First-principles data

compound	space group	system	method	result
Sn2CdMgPb2Se6	#5	-	r2SCANh	median energy of the optical transitions 3.365 eV
AlGa5N5As	#143	In substitutional on Ga (site 3 of 3), 6.67% In doping	r²SCAN	median energy of the optical transitions 6.555 eV
In6TeO12	#148	S substitutional on O (2-fold site), 4.17% S doping	PBEsol	median energy of the optical transitions 7.181 eV
In4Al2P2Sb3As	Pm	-	PBEsol	median energy of the optical transitions 3.344 eV; energy of mixing from In2AlPAs2 and In2AlPSb2 in the Pm structure 3.328 meV/atom
ZnYInGeN4	C2	-	TASK	median energy of the optical transitions 7.315 eV
ZnCu2GeS2Te2	#1	-	HSE06	median energy of the optical transitions 4.686 eV
BiSn2SbSe6	#146	-	r2SCAN0	median energy of the optical transitions 4.429 eV
IrRhP4 (iridium rhodium phosphide)	#7	-	evGW0@r2SCAN	median energy of the optical transitions 4.618 eV
MgZn2Se2Te	Cm	-	PBE0	median energy of the optical transitions 6.842 eV
Ga3Al3N5P	#1	-	LAK	median energy of the optical transitions 7.805 eV
Al2Ga4BiScN8	#6	-	HSE12	median energy of the optical transitions 7.242 eV
Cu2ZnTiS4 (copper zinc titanium sulfide)	#31	-	PBEsol	median energy of the optical transitions 2.743 eV
Ag6AsPO8	R3	-	HSE12s	median energy of the optical transitions 8.996 eV
wurtzite beryllia	-	-	HSE06	median energy of the optical transitions 16.43 eV
SnPtS4 (tin platinum sulfide)	#12	-	HSE06	median energy of the optical transitions 4.370 eV
Sn4Hg2S3Te3	Pm	-	SCAN+rVV10	median energy of the optical transitions 2.157 eV
Sc2TaNbO8 (scandium tantalum niobium oxide)	#3	-	r²SCAN	median energy of the optical transitions 7.648 eV; energy of mixing from ScTaO4 and ScNbO4 in the Pnc2 structure 0.973 meV/atom
Ga2MgGeN4	#38	-	PBEsol	median energy of the optical transitions 6.733 eV
InGa4Sb5 (indium gallium antimonide)	#44	-	evGW0@r2SCAN	median energy of the optical transitions 3.895 eV
zirconium oxide (ZrO2)	#62	-	r²SCAN	median energy of the optical transitions 8.833 eV
kesterite Cu2ZnGeS4	I-4	-	r²SCAN	median energy of the optical transitions 5.123 eV
MgZn2Se2S	Cm	-	r²SCAN	median energy of the optical transitions 6.377 eV
lead oxymolybdate (Pb2MoO5)	#107	-	r²SCAN	median energy of the optical transitions 6.271 eV
Ag3ScAl2O6 (silver scandium aluminum oxide)	#12	-	HISS	median energy of the optical transitions 7.522 eV
MgGeP2	Fdd2	-	N12-SX	median energy of the optical transitions 5.346 eV
Se8TeO3	C2	-	rev-vdW-DF2	median energy of the optical transitions 2.805 eV
Ge2Mg2Se3Te	#8	-	HSE06+BSE	median energy of the optical transitions 3.116 eV
Na3TeF	#221	-	r²SCAN	median energy of the optical transitions 6.020 eV
RhPS	#198	-	r²SCAN	median energy of the optical transitions 3.685 eV
chalcopyrite CdGeP2	I-42d	-	PBEsol	median energy of the optical transitions 3.493 eV
SnLu4Ge3O14	#166	-	HSE06	median energy of the optical transitions 11.40 eV
BiGa2AlN4 (bismuth gallium aluminum nitride)	#40	-	HSE06	median energy of the optical transitions 6.683 eV